Calculated properties

Calculations on Ga substituting for Pb (GaPb) in PbCdF4 (space group R-3m) (14.3% Ga) with DFT (PBE) yield a mean distance between the dopant and its 8 nearest neighbours of 2.360 angstrom and a relative change in volume per atom of 1.472 %. Calculations on Mg substituting for Na (MgNa) in NaGaH4 (sodium gallium hydride) (space group Cmcm) (1 in 6) with DFT (PBEsol) (remark: doubtful) yield a mean distance between the dopant and its 8 nearest neighbours of 2.309 angstrom and a relative change in volume per atom of -1.962 %. Calculations on C substituting for N (CN) in Li5NCl2 (space group R-3m) (1 in 4) with DFT (r2SCAN) yield a mean distance between the dopant and its 8 nearest neighbours of 2.140 angstrom and a relative change in volume per atom of 2.271 %. Calculations on Al substituting for Pb (Al_Pb) (8-fold site) in α-lead orthovanadate (space group C2) (1 in 6) with DFT (PBEsol) yield a mean distance between the dopant and its 8 nearest neighbours of 2.471 angstrom and a relative change in volume per atom of 0.546 %. Calculations on In substituting for Fe (InFe) (site 2 of 3) in MnFe5Se6 (space group P-3m1) (20% In) with DFT-LDA yield a mean distance between the dopant and its 8 nearest neighbours of 3.250 angstrom and a relative change in volume per atom of 15.91 %. With DFT (PBE), we obtain for Al substituting for Pb (AlPb) in La2PbS4 (space group I-42d) (1 in 4) a mean distance between the dopant and its 8 nearest neighbours of 2.980 angstrom and a relative change in volume per atom of 5.028 %.